Within HSE06+SOC, LaNa<sub>2</sub>O<sub>6</sub>I [R-3] is found to have a calculated widest gap near the Fermi level of 4.414 eV and a calculated gap between filled and empty levels of 4.414 eV.

An iodine atom occupying a tellurium lattice site in niobium telluride Nb<sub>2</sub>Te [P4/nmm] (1 in 8) was studied in HSE06+D3(BJ), where its substitution energy equals 0.81 eV.

intermetallic LiPd<sub>2</sub> [Fd-3m] was studied in DFT-LDA, where its density of states within about 0.4 eV of the Fermi level equals 0.451 states/eV per atom.

A (100)-oriented surface of ordered Cd<sub>0.2</sub>Zn<sub>0.8</sub>Te [I-4] (9.7 Å film) was studied in HSE06 hybrid DFT, where its electron affinity equals 3.62 eV.

LaAgO [P4/nmm] was studied in MACE-MPA-0 (machine-learned potential), where its lowest optical phonon at the zone centre (negative if imaginary) equals 50.10 cm⁻¹.

Within r2SCAN meta-GGA, a neutral oxygen vacancy defect (site 1 of 4) in strontium aluminum hafnium oxide Sr<sub>3</sub>Al<sub>2</sub>Hf<sub>3</sub>O<sub>12</sub> [R3] (40-atom cell, from the pure elements) is found to have a formation energy of 6.80 eV.

Within DFT (PBEsol), a (110)-oriented surface of Al<sub>2</sub>GeTe [I-42d] (6.3 Å film) is found to have a surface energy of 0.67 J/m2.

the scandium zirconium manganese antimonide Sc<sub>3</sub>Zr<sub>3</sub>MnSb<sub>2</sub> [P-62m] was studied in DFT (PBEsol) (remark: doubtful: it relaxed to a cell whose proportions differ from the given one's by over 8%), where its density of states within about 0.4 eV of the Fermi level equals 1.099 states/eV per atom, its spin polarisation near the Fermi level equals 2.51 %, its shear modulus (Hill average) equals 36.71 GPa, its Young's modulus (Hill average) equals 96.84 GPa, its elastic constant C11 equals 148.0 GPa and its elastic constant C12 equals 96.48 GPa.

Within DFT (PBEsol), an aluminum atom occupying a tantalum lattice site in tantalum telluride TaTe<sub>4</sub> [C2/c] (1 in 6) (remark: doubtful) is found to have a substitution energy of 1.30 eV.

A neutral indium vacancy defect (site 2 of 4) in ordered In<sub>0.875</sub>Ga<sub>0.125</sub>P<sub>0.5</sub>As<sub>0.5</sub> [Pmm2] (32-atom cell, from the pure elements) was studied in r2SCAN meta-GGA (remark: doubtful), where its formation energy equals 3.97 eV.

The (11-20) surface of Ta2N [P-31m] (10.5 Å film) was studied in HSE06 hybrid DFT, where its density of states within about 0.2 eV of the Fermi level equals 0.407 states/eV per atom.

Within DFT (PBEsol), a (11-20)-oriented surface of palladium nickel fluoride PdNiF<sub>6</sub> [R-3] (4.9 Å film) is found to have a largest spin moment on one atom of 1.585 μB.

A lithium atom occupying an aluminum lattice site (6-fold site) in intermetallic Cu<sub>2</sub>Al<sub>3</sub> [P-3m1] (1 in 18) was studied in DFT-LDA, where its density of states within about 0.4 eV of the Fermi level equals 0.254 states/eV per atom.

Within HISS, K3ZnF6 [I4/m] is found to have a density of states within about 0.4 eV of the Fermi level of 0.475 states/eV per atom.

Within r2SCAN+rVV10, the (11-20) surface of CoOsF6 [R-3] (5.2 Å film) (remark: doubtful: the reference from which the result counts may be unsound) is found to have a surface energy of 0.96 J/m2.

Within DFT (PBEsol), the mercury zinc telluride HgZn<sub>2</sub>Te<sub>3</sub> [I-4m2] is found to have an elastic Debye temperature of 187.1 K.

A neutral strontium antisite on the cobalt site in strontium cobalt iridium oxide Sr<sub>3</sub>CoIrO<sub>6</sub> [R-3c] (44-atom cell, from the pure elements) was studied in r2SCAN meta-GGA (remark: doubtful: the run may have ended in a false, metastable or unconverged electronic or spin state), where its formation energy equals -3.01 eV.

Within r2SCAN meta-GGA, a (11-20)-oriented surface of intermetallic TiRu<sub>3</sub>Al<sub>2</sub> [P-3m1] (8.5 Å film) is found to have a density of states within about 0.2 eV of the Fermi level of 0.641 states/eV per atom.

W4Ru6NiPt [P1] was studied in r2SCAN+rVV10, where its density of states within about 0.4 eV of the Fermi level equals 0.947 states/eV per atom and its energy of mixing from W2Ru3Ni and W2Ru3Pt in the Cm structure equals -0.791 meV/atom.

Within r2SCAN+D4, a neutral magnesium vacancy defect in ordered Mg<sub>0.25</sub>Hg<sub>0.25</sub>Zn<sub>0.5</sub>Te [P3m1] (32-atom cell) (remark: doubtful) is found to have a net spin moment of the cell of 0.340 μB and a largest spin moment on one atom of 0.099 μB.

Within DFT (PBEsol), the cesium silver fluoride Cs<sub>2</sub>AgF<sub>5</sub> [P4/mmm] is found to have a shear modulus (Hill average) of 7.95 GPa, a Young's modulus (Hill average) of 20.87 GPa, an elastic constant C11 of 30.57 GPa, an elastic constant C12 of 5.29 GPa, an elastic constant C13 of 15.75 GPa and an elastic constant C33 of 40.01 GPa.

A (100)-oriented surface of intermetallic VPd [Pnma] (13.8 Å film) was studied in MEAM (force field), where its surface energy equals 2.22 J/m2.

ordered ZrSe<sub>1.75</sub>S<sub>0.25</sub> [R3m] was studied in DFT-LDA (remark: doubtful: it includes the strain energy of another functional's geometry), where its formation energy equals -1.35 eV/atom.

A (001)-oriented surface of intermetallic Au<sub>4</sub>Sn<sub>2</sub>Bi<sub>3</sub> [C2/m] (8.1 Å film) was studied in optB88-vdW, where its work function equals 4.43 eV.